First-principles data

compound & system & theory & remark & result \\
\hline
an adlayer of SiCl on Si-terminated TiSi(210) (axes b < c < a) & 0.97 nm² cell & optB88-vdW//rev-vdW-DF2 & not checked against measurements & mean formation energy per adsorbate (1.0 per nm², against SiH4(g), HCl(g) and H2(g)) -1.17 eV; mean formation energy per adsorbate (12.3 per nm², against SiH4(g), HCl(g) and H2(g)) -0.57 eV \\
NH-covered Si/Ti-terminated Ti5Si3(0001) & slab area 1.44 × 10⁻¹⁴ cm² per cell & rev-vdW-DF2 & not checked against measurements; the surface itself rearranges; the program warned about an electronic state & mean formation energy per adsorbate (12.5 per nm², against NH3(g) and H2(g)) -0.66 eV; mean formation energy per adsorbate (14.6 per nm², against NH3(g) and H2(g)) -0.57 eV \\
CH3O/Mo3Si(110) adlayer system with Si termination & slab area 1.35 × 10⁻¹⁴ cm² per cell & RPBE//rev-vdW-DF2 & not checked against measurements; the surface itself rearranges; at best metastable in rev-vdW-DF2; may be far too high, as forms that rebuild the surface were set aside & mean formation energy per adsorbate (13.3 per nm², against CH4(g), H2O(g) and H2(g)) 2.12 eV; mean formation energy per adsorbate (14.0 per nm², against CH4(g), H2O(g) and H2(g)) 2.40 eV \\
CH3O/Cu(111) & slab area 0.9 × 10⁻¹⁴ cm² per cell & r2SCAN+rVV10//rev-vdW-DF2 & - & mean formation energy per adsorbate (8.9 per nm², against CH4(g), H2O(g) and H2(g)) 1.02 eV; mean formation energy per adsorbate (10.0 per nm², against CH4(g), H2O(g) and H2(g)) 1.16 eV \\
ethylcyclopentadienyl (EtCp) adlayer on Ru(10-15) & slab area 1.35 × 10⁻¹⁴ cm² per cell & rev-vdW-DF2 & not checked against measurements & mean formation energy per adsorbate (0.7 per nm², against CH4(g) and H2(g)) 4.26 eV; mean formation energy per adsorbate (1.5 per nm², against CH4(g) and H2(g)) 4.39 eV; mean formation energy per adsorbate (2.2 per nm², against CH4(g) and H2(g)) 4.49 eV; mean formation energy per adsorbate (3.0 per nm², against CH4(g) and H2(g)) 4.70 eV \\
C adlayer on the mixed Al/Rh-terminated RhAl(110) surface & slab area 1.01 × 10⁻¹⁴ cm² per cell & r2SCAN+rVV10//rev-vdW-DF2 & not checked against measurements; the surface itself rearranges; at best metastable in rev-vdW-DF2; lies above a mixture of thinner and denser layers in rev-vdW-DF2 & mean formation energy per adsorbate (8.9 per nm², against CH4(g) and H2(g)) 3.67 eV \\
I adlayer on the Al-terminated Al3Ta(110) surface & slab area 1.4 × 10⁻¹⁴ cm² per cell & RPBE//rev-vdW-DF2 & not checked against measurements; at best metastable in rev-vdW-DF2; may be far too high, as forms that rebuild the surface were set aside & mean formation energy per adsorbate (7.9 per nm², against I2(g)) -0.67 eV \\
adlayer of TiCp on Al-terminated γ-TiAl(110) & slab area 1.83 × 10⁻¹⁴ cm² per cell & optB88-vdW//rev-vdW-DF2 & not checked against measurements; at best metastable in rev-vdW-DF2; a forced packing, past saturation & mean formation energy per adsorbate (4.9 per nm², against Ti(s), CH4(g) and H2(g)) 4.70 eV \\